Mg2IrAl3 in R-3m
functional: vdW-DF3-opt2
density of electronic states g(E) within roughly 0.2 eV on either side of the Fermi level: 0.348 states/eV per atom

PdAuAgIn in I-4m2, -1.2% biaxial strain in the (100) plane
functional: optB86b-vdW
density of electronic states g(E) within roughly 0.2 eV on either side of the Fermi level: 0.372 states/eV per atom
mean Fermi velocity ⟨vF⟩: 9.739 10⁵ m/s

La2AlSi2 in Immm
functional: DFT-PBEsol
density of electronic states g(E) within roughly 0.2 eV on either side of the Fermi level: 0.766 states/eV per atom
polycrystalline shear modulus in the Voigt-Reuss-Hill approximation: 48.35 GPa
Young's modulus (Voigt–Reuss–Hill average): 119.7 GPa
orientationally averaged unscreened plasma frequency: 3.595 eV
orientationally averaged ρλ figure of merit: 15.39 10⁻¹⁶ Ω m²
Poisson's ratio (Voigt–Reuss–Hill average): 0.237

Sn9Si in R3m, +1% biaxial strain in the (0001) plane
functional: DFT-HSE06
density of electronic states g(E) within roughly 0.2 eV on either side of the Fermi level: 0.036 states/eV per atom
E_strain: 2.155 meV per atom
⟨σ∥⟩ (tension positive): 1.012 GPa

tetragonal SrRuO3 in I4/mcm
functional: DFT (LDA)
density of electronic states g(E) within roughly 0.2 eV on either side of the Fermi level: 0.688 states/eV per atom
spin polarisation in the vicinity of the Fermi level: -9.36 %
maximum local spin moment: 0.905 μB
measured: SrRuO3 (perovskite, Pnma): ordered moment = 1.4 μB (for Ru, neutron diffraction)

ScHfO2 in P6_3/mmc
functional: r2SCAN+rVV10
density of electronic states g(E) within roughly 0.2 eV on either side of the Fermi level: 0.409 states/eV per atom

B2 CoFe in Pm-3m, -3% biaxial strain in the (111) plane
functional: DFT-r2SCAN
density of electronic states g(E) within roughly 0.2 eV on either side of the Fermi level: 0.391 states/eV per atom
mean Fermi velocity ⟨vF⟩: 5.936 10⁵ m/s
spin polarisation in the vicinity of the Fermi level: -34.56 %
maximum local spin moment: 3.046 μB
E_strain: 31.21 meV per atom
⟨σ∥⟩ (tension positive): -15.12 GPa
measured: unstrained CoFe (ordered CsCl type, Pm-3m): ordered moment = 3.05 μB (for Fe, approximate)

WPt2Se4Te2 in C2/m
functional: rev-vdW-DF2
density of electronic states g(E) within roughly 0.2 eV on either side of the Fermi level: 0.828 states/eV per atom